The reaction [C4H9S]* + Si2Cl6 → Cl* + [C4H9S]Si(SiCl3)Cl2 at a full inhibitor layer of butanethiol (bound by BuSH → C4H9S* + ½ H2; 5.6 per nm²), less one molecule per cell, on clean TiN (100) facet (1.78 nm² cell) was studied in r²SCAN+rVV10 (remark: the reference layer relaxed to a lower form), where its QTAIM charge of the reacting Ti atom at the transition state equals 1.89 e, its QTAIM charge of the reacting S atom at the transition state equals -0.54 e, its QTAIM charge of the reacting Si atom at the transition state equals 2.06 e and its QTAIM charge of the reacting Cl atom at the transition state equals -0.77 e.